C9H14N4O3 (space group Pc); r2SCAN+rVV10; electrons per atom (filled shells, N 2p): 3.2; band centre from the valence band top (filled shells, N 2p): -4.81 eV
MgTa5Ru6 (space group #71); r2SCAN; electrons per atom (filled shells, Ta 5d): 3.8; band centre from the Fermi level (filled shells, Ta 5d): -3.85 eV; electrons per atom (filled shells, Ru 4d): 7.4; band centre from the Fermi level (filled shells, Ru 4d): -3.66 eV
Tl2Zr(AsO4)2 (space group #147); r2SCAN; electrons per atom (filled shells, As 4s): 0.5; band centre from the valence band top (filled shells, As 4s): -8.21 eV; electrons per atom (filled shells, As 4p): 1.2; band centre from the valence band top (filled shells, As 4p): -4.70 eV; electrons per atom (filled shells, O 2p): 4.9; band centre from the valence band top (filled shells, O 2p): -2.26 eV
RhPd5Zn6 (space group #65); r2SCAN; electrons per atom (filled shells, Rh 4d): 8.8; band centre from the Fermi level (filled shells, Rh 4d): -2.37 eV; electrons per atom (filled shells, Pd 4d): 9.6; band centre from the Fermi level (filled shells, Pd 4d): -3.44 eV; electrons per atom (filled shells, Zn 3d): 10; band centre from the Fermi level (filled shells, Zn 3d): -7.49 eV
Sc3Zn2In3 (space group #189); r2SCAN; electrons per atom (filled shells, Sc 3d): 2.0; band centre from the Fermi level (filled shells, Sc 3d): -1.60 eV; electrons per atom (filled shells, Zn 3d): 9.9; band centre from the Fermi level (filled shells, Zn 3d): -7.59 eV; electrons per atom (filled shells, In 5s): 1.2; band centre from the Fermi level (filled shells, In 5s): -5.95 eV
TeSeO (space group #11); r2SCAN+rVV10; electrons per atom (filled shells, O 2p): 4.9; band centre from the valence band top (filled shells, O 2p): -3.89 eV
C7H7NO2 (space group P21); r2SCAN+rVV10; electrons per atom (filled shells, N 2p): 3.6; band centre from the valence band top (filled shells, N 2p): -3.59 eV
CaIn2F6 (space group #15); r2SCAN; electrons per atom (filled shells, In 5s): 0.8; band centre from the valence band top (filled shells, In 5s): -3.82 eV; electrons per atom (filled shells, In 5p): 0.8; band centre from the valence band top (filled shells, In 5p): -3.34 eV; electrons per atom (filled shells, F 2p): 5.6; band centre from the valence band top (filled shells, F 2p): -3.80 eV
Ca4RhAg (space group #15); r2SCAN; electrons per atom (filled shells, Rh 4d): 9.0; band centre from the Fermi level (filled shells, Rh 4d): -1.95 eV; electrons per atom (filled shells, Ag 4d): 9.9; band centre from the Fermi level (filled shells, Ag 4d): -5.08 eV
ordered LaCu2Ga0.5Al1.5 (space group #115); r2SCAN; electrons per atom (filled shells, La 5d): 2.3; band centre from the Fermi level (filled shells, La 5d): -2.12 eV; electrons per atom (filled shells, La 4f): 0.1; band centre from the Fermi level (filled shells, La 4f): -1.69 eV; electrons per atom (filled shells, Cu 3d): 9.7; band centre from the Fermi level (filled shells, Cu 3d): -3.29 eV
ZrCu4Ga (space group F-43m); r2SCAN; electrons per atom (filled shells, Ga 4p): 2.8; band centre from the Fermi level (filled shells, Ga 4p): -3.75 eV
W2MoTe2Se4 (space group #156); r2SCAN+rVV10; electrons per atom (filled shells, W 5d): 5.1; band centre from the valence band top (filled shells, W 5d): -2.91 eV; electrons per atom (filled shells, Mo 4d): 5.2; band centre from the valence band top (filled shells, Mo 4d): -3.29 eV; electrons per atom (filled shells, Te 5s): 1.8; band centre from the valence band top (filled shells, Te 5s): -11.36 eV
In3ZrCl7 (space group #8); r2SCAN+rVV10; electrons per atom (filled shells, In 5s): 1.9; band centre from the valence band top (filled shells, In 5s): -2.37 eV; electrons per atom (filled shells, In 5p): 0.8; electrons per atom (filled shells, Zr 4d): 2.4; electrons per atom (filled shells, Cl 3p): 5.4; band centre from the valence band top (filled shells, Cl 3p): -3.30 eV
Nb2MoO6 (space group #12); r2SCAN+U; electrons per atom (filled shells, Nb 4d): 2.7; band centre from the valence band top (filled shells, Nb 4d): -6.06 eV; electrons per atom (filled shells, Mo 4d): 4.0; band centre from the valence band top (filled shells, Mo 4d): -4.11 eV; electrons per atom (filled shells, O 2p): 4.9; band centre from the valence band top (filled shells, O 2p): -5.73 eV
TaV2Ge6 (space group #21); r2SCAN; electrons per atom (filled shells, Ta 5d): 4.3; band centre from the Fermi level (filled shells, Ta 5d): -2.93 eV; electrons per atom (filled shells, V 3d): 4.1; band centre from the Fermi level (filled shells, V 3d): -1.84 eV; electrons per atom (filled shells, Ge 4s): 1.4; band centre from the Fermi level (filled shells, Ge 4s): -8.95 eV
Sr3GaSn2 (space group #62); r2SCAN; electrons per atom (filled shells, Ga 4s): 1.3; band centre from the Fermi level (filled shells, Ga 4s): -6.35 eV; electrons per atom (filled shells, Ga 4p): 2.6; band centre from the Fermi level (filled shells, Ga 4p): -2.38 eV; electrons per atom (filled shells, Sn 5s): 1.6; band centre from the Fermi level (filled shells, Sn 5s): -6.95 eV
Pb2AcAgS4 (space group #63); r2SCAN+rVV10; electrons per atom (filled shells, Ag 4d): 9.8; band centre from the valence band top (filled shells, Ag 4d): -3.87 eV; electrons per atom (filled shells, Pb 6s): 1.9; band centre from the valence band top (filled shells, Pb 6s): -6.99 eV; electrons per atom (filled shells, Pb 6p): 1.5; electrons per atom (filled shells, Ac 6d): 1.7
KSrScSi2O7 (space group #14); r2SCAN; electrons per atom (filled shells, K 3p): 6.0; band centre from the valence band top (filled shells, K 3p): -11.42 eV; electrons per atom (filled shells, Sc 3d): 1.2; band centre from the valence band top (filled shells, Sc 3d): -2.64 eV; electrons per atom (filled shells, Si 3p): 0.9; band centre from the valence band top (filled shells, Si 3p): -3.73 eV
Ta2NiSe6 (space group #12); r2SCAN+rVV10; electrons per atom (filled shells, Ni 3d): 8.8; band centre from the Fermi level (filled shells, Ni 3d): -1.92 eV; electrons per atom (filled shells, Ta 5d): 3.8; electrons per atom (filled shells, Se 4p): 4.4; band centre from the Fermi level (filled shells, Se 4p): -3.35 eV
BaAu3Sn4 (space group P4/mmm); r2SCAN; electrons per atom (filled shells, Sn 5p): 2.7; band centre from the Fermi level (filled shells, Sn 5p): -3.40 eV
C8H8N2S2 (space group #14); r2SCAN+rVV10; electrons per atom (filled shells, S 3p): 4.4; band centre from the valence band top (filled shells, S 3p): -1.39 eV
TiPt5 (space group #65); r2SCAN; electrons per atom (filled shells, Ti 3d): 2.7; band centre from the Fermi level (filled shells, Ti 3d): -3.20 eV; electrons per atom (filled shells, Pt 5d): 8.9; band centre from the Fermi level (filled shells, Pt 5d): -3.69 eV
Sc4In5Ga2 (space group #10); r2SCAN; electrons per atom (filled shells, Sc 3d): 1.9; band centre from the Fermi level (filled shells, Sc 3d): -1.57 eV; electrons per atom (filled shells, In 5s): 1.1; band centre from the Fermi level (filled shells, In 5s): -5.75 eV; electrons per atom (filled shells, In 5p): 2.2; band centre from the Fermi level (filled shells, In 5p): -2.84 eV
TlCdSnCl5 (space group #15); r2SCAN+rVV10; electrons per atom (filled shells, Tl 6s): 2.0; band centre from the valence band top (filled shells, Tl 6s): -3.77 eV; electrons per atom (filled shells, Tl 6p): 0.7; electrons per atom (filled shells, Cd 4d): 10; band centre from the valence band top (filled shells, Cd 4d): -8.04 eV; electrons per atom (filled shells, Sn 5s): 2.0
YbCo6Ge6 (space group #191); r2SCAN; electrons per atom (filled shells, Ge 4s): 1.4; band centre from the Fermi level (filled shells, Ge 4s): -9.34 eV; electrons per atom (filled shells, Ge 4p): 2.8; band centre from the Fermi level (filled shells, Ge 4p): -4.20 eV
MgPdPt (space group #194); r2SCAN; electrons per atom (filled shells, Pd 4d): 9.6; band centre from the Fermi level (filled shells, Pd 4d): -2.90 eV; electrons per atom (filled shells, Pt 5d): 9.3; band centre from the Fermi level (filled shells, Pt 5d): -2.81 eV
BiNb4Se8 (space group #44); r2SCAN; electrons per atom (filled shells, Bi 6s): 1.9; band centre from the Fermi level (filled shells, Bi 6s): -11.11 eV; electrons per atom (filled shells, Bi 6p): 2.4; electrons per atom (filled shells, Nb 4d): 4.1; band centre from the Fermi level (filled shells, Nb 4d): -2.65 eV; electrons per atom (filled shells, Se 4p): 4.4
ThAg2 (space group #191); r2SCAN; electrons per atom (filled shells, Th 6d): 3.2; band centre from the Fermi level (filled shells, Th 6d): -1.98 eV; electrons per atom (filled shells, Th 5f): 0.4; band centre from the Fermi level (filled shells, Th 5f): -1.79 eV; electrons per atom (filled shells, Ag 4d): 9.7; band centre from the Fermi level (filled shells, Ag 4d): -5.12 eV
SrDy2O4 (space group #62); r2SCAN; electrons per atom (filled shells, Dy 5d): 1.3; band centre from the valence band top (filled shells, Dy 5d): -2.03 eV; electrons per atom (filled shells, O 2p): 5.0; band centre from the valence band top (filled shells, O 2p): -1.41 eV
NiRh3 (space group #123); r2SCAN; electrons per atom (filled shells, Ni 3d): 8.7; band centre from the Fermi level (filled shells, Ni 3d): -2.23 eV; electrons per atom (filled shells, Rh 4d): 8.2; band centre from the Fermi level (filled shells, Rh 4d): -3.09 eV
Y4Pt9Al24 (space group P-1); r2SCAN; electrons per atom (filled shells, Y 4d): 2.4; band centre from the Fermi level (filled shells, Y 4d): -2.52 eV; electrons per atom (filled shells, Pt 5d): 9.0; band centre from the Fermi level (filled shells, Pt 5d): -4.60 eV; electrons per atom (filled shells, Al 3p): 2.2; band centre from the Fermi level (filled shells, Al 3p): -3.81 eV
Fr3RhF7 (space group #127); r2SCAN; electrons per atom (filled shells, Rh 4d): 6.6; band centre from the valence band top (filled shells, Rh 4d): -3.28 eV; electrons per atom (filled shells, F 2p): 5.6; band centre from the valence band top (filled shells, F 2p): -3.14 eV